Computed values

MS2 run on Na2CuInP2 (space group P-4m2), (001) surface, 21.3 Å film (remark: doubtful: it includes the strain energy of another functional's geometry) finished: surface energy = 0.28 J/m²
PET-OMat-S (machine-learned potential) run on Nb3V (space group Pmma), (100) surface, 4.8 Å film finished: surface energy = 2.10 J/m²
PET-OMAD-S (machine-learned potential) run on (112̄0) ordered Hf₀.₅Ti₀.₅Si surface (space group #166), 7.6 Å film finished: surface energy = 2.10 J/m²
DFT-PBE run on (100) Ge₂IrNi surface (space group #31), 7.2 Å film (remark: doubtful: it includes the strain energy of another functional's geometry) finished: surface energy = 1.57 J/m²